First-principles data

Compound; System; Theory; Remark; ⁶⁷Zn NQCC (C_Q) [MHz]
amorphous multicomponent oxide with In, Ga and Zn cations in a mole ratio of 1:1:4; "Zn atom (bonded to 5 O; 2.59 Å from the defect) at an O vacancy holding two H (charge +2; as one H on metal and a hydroxyl; the missing O was bonded to 2 In and 2 Zn; nearest metals In at 1.9 Å, Zn at 2.1 Å, Zn at 2.2 Å, Ga at 3.1 Å and In at 3.2 Å)"; LAK on r2SCAN geometries; "such values missed their lab check; a learned potential made the glass"; 18.0